DFT results

Q: What does rev-vdW-DF2//r2SCAN+rVV10 give for the reaction O-H* + Hf(NMe2)4 → O-Hf(NMe2)3* + HNMe2 (first ligand exchange) on hydroxylated monoclinic HfO2(-111), with 2.3 terminal OH and 2.3 bridging OH per nm² (1.31 nm² cell) (remark: r2SCAN+rVV10 missed its lab check on barriers; includes a rearrangement after desorption)?
A: The overall energy barrier including desorption (largest rise from any state to a later one) is 0.03 eV.

Q: What does LC-ωPBE-D3(BJ)/SMD//B3LYP-D4 give for the aqueous cleavage of the Si-As bond of Si(OH)3-AsH2 (a cluster model of arsenic-doped silicon) by OH⁻ (associative pathway, 3 additional explicit waters, etchant concentration 1 mol/L) (remark: this method missed its lab check; the change with temperature is unreliable)?
A: The decadic logarithm of the Eyring–Polanyi rate per bond in s⁻¹ at 80 °C with etchant at 1 mol dm⁻³ is 4.0.

Task: estimate the r2SCAN+rVV10 result for antipolar orthorhombic (Pbca) Hf0.5Zr0.5O2 with Sn on 6.25% of the cation sites (stress-free, one quasi-random Hf15Zr15Sn2O64 cell) (remark: not checked against measurements).
Answer: energy relative to the polar o-phase (Pca2_1) -15.4 meV per formula unit

Q: What does PBE0-D3(BJ)/SMD//B3LYP-D4 give for SiF3–CH3 + HF (aqueous Si–C cleavage, low-k organosilicate cluster model) (associative pathway, 2 additional explicit waters, etchant concentration 1 mol/L) (remark: this method missed its lab check)?
A: The ΔG‡(25 °C, largest rise from reactants or any earlier minimum) is 140.4 kJ mol⁻¹ and the decadic logarithm of the Eyring–Polanyi rate per bond in s⁻¹ at 25 °C with etchant at 1 mol dm⁻³ is -11.8.

Task: estimate the ωB97M-V without VV10//ωB97X-D3(BJ) result for gaseous Sn(OH)4 (name: tetrahydroxotin).
Answer: permanent electric dipole moment 0.02 D

Task: estimate the r2SCAN meta-GGA result for Lu-doped wurtzite AlN with Lu on 33.3% of cation sites ((0001) layer biaxially strained by -1%, one Al32Lu16N48 quasirandom cell, no configurational averaging) (remark: the same calculation in r2SCAN+rVV10 missed its lab check).
Answer: optical dielectric constant normal to the c-axis 4.99 and electronic dielectric constant along [0001] 5.15

Q: What does ωB97X-D3(BJ) give for gaseous Mo(OH)Cl4?
A: The magnitude of the dipole moment is 1.67 D.

Q: What does a mean-field microkinetic model on rev-vdW-DF2 (worse than guessing on published processes) give for thermal ALD of NiSi2 on Si-terminated NiSi2(111) using Ni(iPr-dad)2 followed by SiH2I2 (doses: 10 Pa for 2 s then 100 Pa for 10 s, with 5 s purges, iPr-dad: 1,4-diisopropyl-1,4-diazabutadiene) (remark: this model missed its lab check; growth from the precursor alone may be false; the model has no sink for the precursor's carbon, so any that stays limits growth; some by-products' volatility is assumed; no growth of NiSi2, with solid C favoured; that may be false, as this functional puts deposition too far uphill)?
A: The net Ni deposition per ALD cycle at 300 °C is 0.0099 atoms/nm² and the net Si deposition per ALD cycle at 300 °C is 0.020 atoms/nm².